Simulation summary

When ZrTiN2O in Fmm2 is calculated with HSE06 hybrid DFT (remark: doubtful: it includes the strain energy of another functional's geometry), the ΔH_mix relative to Zr2N2O (I4/mmm) and Ti2N2O (I4/mmm) is 30.83 meV atom⁻¹.